LiMg2BiTe (R3m) (light: sun, lifetime: 1, gap: HSE06, bands: semilocal) was studied in HSE06, with r2SCAN's spin-orbit correction, where its calculated absorber band gap in the cell equals 0.98 eV. Within r2SCAN+rVV10, CuMgMnPtSe4 (P-3m1) is found to have a calculated band gap of 0.00 eV. HfMo2O5 (P-1) was studied in r2SCAN, where its mean atomic volume equals 11.2 Å³ per atom. ScW2Ge (P-1) was studied in r2SCAN, where its density equals 11.54 g cm⁻³, its energy relative to competing phases equals 77 meV atom⁻¹ and its cohesive energy equals 6.33 eV per atom. Within r2SCAN, La2Fe3CoGe4 (C222) is found to have a density of 7.28 g cm⁻³, a cohesive energy of 4.67 eV per atom and a DOS at E_F of 0.424 per eV per atom. Within r2SCAN+rVV10, Hf(CO3)2 (P-3) is found to have a density of 4.74 g cm⁻³, an energy relative to competing phases of 29 meV atom⁻¹ and a cohesive energy of 6.54 eV per atom. Within r2SCAN+rVV10, FeScGeSe5 (P-1) is found to have a density of 4.50 g cm⁻³, an energy relative to competing phases of 48 meV atom⁻¹ and a cohesive energy of 4.14 eV per atom. LiBC (P63/mmc) was studied in AFQMC on cohesion (against r2SCAN), where its ΔE_coh (AFQMC − DFT) equals -0.09 eV per atom. Cr2SnSe5 (Cmc21) was studied in r2SCAN+U+rVV10, where its net spin moment equals 0.00 μB/atom. Within r2SCAN+rVV10, PdScTe3 (P63/mmc) is found to have a net spin moment of 0.00 μB/atom. Within HSE06, RhSbSe3 (Pnma) is found to have a calculated band gap of 0.90 eV. The (0001) surface of KZr3F13 (R-3m) was studied in r2SCAN+rVV10, where its E_vac − E_VBM equals 7.88 eV. Within PBEsol, WB2 (Cmcm) is found to have a ΔE_f of -0.07 eV per atom. Mo2O5 (P21/c) was studied in r2SCAN+rVV10, where its net spin moment equals 0.00 μB/atom. Within r2SCAN, SrBeSi (P63/mmc) is found to have a ΔE_f of -0.33 eV per atom. Pt2Ge3 (P21/c) (no spin) was studied in r2SCAN, where its density equals 11.49 g cm⁻³, its cohesive energy equals 5.01 eV per atom and its DOS at E_F equals 0.222 per eV per atom.